{"formula": "ZrTaAl", "sg": "P63/mmc", "xc": "PET-OMAD-S (machine-learned potential)", "formation energy [eV per atom]": -0.2}
{"formula": "Ca1 O6 Sn1 Te1", "sg": "P312", "case": "uniaxial [1-100] strain of +3%", "xc": "DFT-HSE06", "calculated band gap E_g [eV]": 4.5}
{"formula": "Co3 P1", "sg": "I-4", "xc": "PBEsol+DMFT", "largest local d moment surviving at long times in the paramagnet [Bohr magnetons]": 0.636, "max. instantaneous d moment [Bohr magnetons]": 1.533, "QP mass enhancement": 1.840}
{"formula": "ordered Hf0.75Zr0.25PdGe", "sg": "Cm", "case": "uniaxial [100] strain of -0.5%", "xc": "PET-OMat-S (machine-learned potential)", "atomic volume [Å³ per atom]": 18}